Calculated properties

Formula & Theory & Remark & ΔE of reaction with adsorbates at infinite separation [eV] \\
\hline
surface reaction POF3_ads → PF3_ads + O_ads on single-crystal Ru(0001) & r2SCAN+rVV10//rev-vdW-DF2 & not checked against measurements & -1.25 \\
bond-breaking step that turns adsorbed CH3N(CH)CH2 into adsorbed CH3N(CH)CH plus hydrogen adatom on Al/Rh-terminated RhAl(110) & RPBE//rev-vdW-DF2 & not checked against measurements & 0.43 \\